Simulation summary

NbW4PtAl2 (Pm) by r2SCAN meta-GGA (remark: doubtful: the result may have an error that comes from the set-up or the analysis) -> d_avg (W site to first-shell neighbours) 2.774 Å
W-Au compound W2Au (No. 12) by r2SCAN meta-GGA -> d_avg (W site to first-shell neighbours) 2.877 Å
Sc-W compound ScW5 (No. 12) by r2SCAN meta-GGA -> d_avg (W site to first-shell neighbours) 2.934 Å
W-Co-Al compound W4CoAl3 (No. 8) by r2SCAN meta-GGA -> d_avg (W site to first-shell neighbours) 2.823 Å